{"compound": "Mo adatom on Al/Mo-terminated A15 Mo3Al(211)", "system": "unreconstructed, termination with the lowest surface energy", "method": "RPBE", "remark": "the same calculation in r2SCAN missed its lab check on pure metals' adatoms; this ideal face wouldn't be stable in equilibrium", "migration barrier (along [01-1]) [eV]": 1.42, "activation energy of diffusion, formation plus migration (along [01-1], stoichiometric crystal at 300 °C) [eV]": 1.85, "migration barrier (across [01-1]) [eV]": 1.27, "activation energy of diffusion, formation plus migration (across [01-1], stoichiometric crystal at 300 °C) [eV]": 1.70, "migration barrier counted from the lowest metastable state on its path (across [01-1]) [eV]": 0.70}